DFT results

| Formula | System | Method | Remark | Result |
|---|---|---|---|---|
| pristine NiAl(110) | intact adsorbed H2O, coverage 1.08 per nm² | r2SCAN on r2SCAN+rVV10 geometries | - | work function (WF) of the surface with the adsorbed species 4.07 eV |
| amorphous ternary oxide containing indium and zinc in a mole ratio of 2 to 1 | In atom (bonded to 5 O at 2.06 to 2.28 Å), defect-free, quenched sample 1 | r2SCAN meta-GGA | such values missed their lab check, which had only other elements; a learned potential made the glass | nuclear quadrupole interaction constant C_Q(¹¹⁵In) -258 MHz; asymmetry parameter η of the electric field gradient tensor 0.56 |
| wurtzite Al₀.₇₅Sc₀.₂₅N alloyed with Ca and Hf at 2.08% and 2.08% of the cation sites, respectively | stress-free, one quasi-random Al34Sc12HfCaN48 cell | r2SCAN meta-GGA | the same calculation in r2SCAN+rVV10 missed its lab check | electromechanical coupling factor kt² 14.9 % |
| 1,3-cyclohexadiene overlayer on ruthenium(101̄5) | 1.69 nm² cell, chd: 1,3-cyclohexadiene | optB88-vdW//rev-vdW-DF2 | not checked against measurements; a forced packing, past saturation | mean adsorption energy per adsorbate at 3.5 per nm² (negative values mean binding) -1.63 eV |